DFT results

[PET-OMAD-S (machine-learned potential)] HfTi₂C₃ (I4/mmm, #139), neutral hafnium vacancy, vs. pure elements, 30 atoms/cell: formation energy = 9.3 eV
[HSE06] Al₄NAs₃ (C2, #5), neutral arsenic vacancy (site 1 of 2), vs. pure elements, 48 atoms/cell (remark: doubtful: it includes the strain energy of another functional's geometry): formation energy = 1.9 eV
[HSE06] LuH₂O₂Cl (P2₁/m, #11), neutral chlorine vacancy, vs. pure elements, 24 atoms/cell: formation energy = 4.4 eV
[r2SCAN] Ge₇Si (Pm, #6), neutral silicon vacancy, Si-rich limit, 32-atom supercell: formation energy = 2.8 eV
[PBEsol] Sc2Ru3Ni (R-3m), neutral O interstitial, 24-atom cell, from the pure elements: formation energy = -1.6 eV
[MS0] IrInO₄ (P2₁/c, #14), neutral antisite indium on the iridium sublattice, vs. pure elements, 24 atoms/cell (remark: doubtful: it includes the strain energy of another functional's geometry): formation energy = -0.6 eV
[r2SCAN+D3(BJ)-ATM] Y₃Pd₂ (R3̄, #148), neutral palladium interstitial, Y-rich limit, 30-atom supercell: formation energy = 0.7 eV
[OFR2] La2Ir3CuAl4 (C222), neutral Al interstitial, 30-atom cell, from the pure elements (remark: doubtful: it includes the strain energy of another functional's geometry): formation energy = 1.2 eV
[BEEF-vdW] In₂GaAlN₄ (Amm2, #38), neutral aluminum vacancy, vs. pure elements, 32 atoms/cell (remark: doubtful: it includes the strain energy of another functional's geometry): formation energy = 8.3 eV
[HSE06] TaRu₅Al₄ (P1̄, #2), neutral antisite aluminum on the ruthenium sublattice (next to 6 Al, 6 Ru and 2 Ta), vs. pure elements, 30 atoms/cell (remark: doubtful: it includes the strain energy of another functional's geometry): formation energy = 0.7 eV
[AM05] Ba₂Rh₅Ge₄ (Fmmm, #69), neutral nitrogen interstitial defect, vs. pure elements, 33 atoms/cell (remark: doubtful: it includes the strain energy of another functional's geometry): formation energy = 0.3 eV
[PBEsol] H₂MnAsO₅ (C2/c, #15), neutral oxygen vacancy (next to 1 As and 1 Mn), vs. pure elements, 36 atoms/cell (remark: not the ground state): formation energy = 2.3 eV
[r2SCAN] Zr₇C₃N₄ (Cm, #8), neutral carbon vacancy (site 1 of 3), vs. pure elements, 42 atoms/cell: formation energy = 1.8 eV
[HSE06+D3(BJ)] Nb2SSe3 (P-6m2), neutral N interstitial, 36-atom cell, from the pure elements (remark: doubtful: it includes the strain energy of another functional's geometry): formation energy = 0.8 eV
[r2SCAN] NiAgCu₅ (I4mm, #107), neutral copper vacancy (site 4 of 5), vs. pure elements, 35 atoms/cell: formation energy = 0.9 eV
[HSE06] Sc₃CoAg₂ (Cmmm, #65), neutral scandium vacancy (14-fold site), vs. pure elements, 36 atoms/cell (remark: doubtful: it includes the strain energy of another functional's geometry): formation energy = 1.3 eV
[HSE06] Ta2W2MoS10, neutral Ta vacancy (site 1 of 2) in a sheet, 30-atom cell, from the pure elements (remark: doubtful: it includes the strain energy of another functional's geometry): formation energy = 7.2 eV
[PBEsol] La₂Ni₄GaSi₃ (P4̄m2, #115), neutral antisite gallium on the nickel sublattice (site 2 of 3), vs. pure elements, 30 atoms/cell: formation energy = 0.2 eV
[vdW-DF2] Rb₄CaBr₆ (R3̄c, #167), neutral rubidium vacancy (6-fold site), vs. pure elements, 44 atoms/cell (remark: doubtful: it includes the strain energy of another functional's geometry): formation energy = 4.5 eV
[HSE06] Nb₁₅In (Pm3̄m, #221), neutral nitrogen interstitial defect, Nb-rich limit, 32-atom supercell (remark: doubtful: it includes the strain energy of another functional's geometry): formation energy = -2.4 eV
[r2SCAN+rVV10] InGaSe₃ (C2/m, #12), neutral antisite gallium on the indium sublattice, vs. pure elements, 30 atoms/cell (remark: doubtful: it includes the strain energy of another functional's geometry): formation energy = 0.3 eV
[LDA] ThAsS (P4/nmm, #129), neutral carbon interstitial defect, vs. pure elements, 24 atoms/cell (remark: doubtful: it includes the strain energy of another functional's geometry): formation energy = 2.7 eV
[PBEsol] Cd₈STe₇ (Amm2, #38), neutral antisite sulfur on the tellurium sublattice (site 2 of 4), vs. pure elements, 32 atoms/cell: formation energy = -0.1 eV
[HSE06] Ti₅Al₂CN₂ (R3̄m, #166), neutral titanium vacancy (next to 3 C), vs. pure elements, 40 atoms/cell (remark: doubtful: it includes the strain energy of another functional's geometry): formation energy = 6.1 eV
[r2SCAN+SOC] MgZr₂Pd₉ (P4/mmm, #123), neutral antisite zirconium on the palladium sublattice (site 3 of 4), vs. pure elements, 24 atoms/cell (remark: doubtful: it includes the strain energy of another functional's geometry): formation energy = 1.8 eV
[r2SCAN] MgV₄AlC₂ (P6̄m2, #187), neutral carbon vacancy, vs. pure elements, 32 atoms/cell: formation energy = 3.0 eV
[r2SCAN+rVV10] Ca3BiO6 (R-3), neutral Bi vacancy (site 2 of 2), 40-atom cell, from the pure elements (remark: doubtful: it includes the strain energy of another functional's geometry): formation energy = 4.5 eV
[HSE06] Rb₂O (R3̄m, #166), neutral rubidium vacancy (site 2 of 2), Rb-rich limit, 24-atom supercell (remark: doubtful: it includes the strain energy of another functional's geometry): formation energy = 2.3 eV
[MACE-MPA-0 (machine-learned potential)] Ta2Nb4As3P3 (Imm2), neutral Ta vacancy (next to 2 As and 4 P), 48-atom cell, from the pure elements: formation energy = 2.2 eV
[PET-OMat-S (machine-learned potential)] CrCuAl (P4/nmm, #129), neutral copper vacancy, vs. pure elements, 24 atoms/cell: formation energy = 0.9 eV
[r2SCAN] Sc6As5Se (C2/m), neutral Se-on-As antisite (site 3 of 3), 36-atom cell, from the pure elements: formation energy = -0.6 eV
[PBEsol] Fe₂Co₃ (I4/mmm, #139), neutral antisite iron on the cobalt sublattice (8-fold site), Fe-rich limit, 25-atom supercell: formation energy = 0.1 eV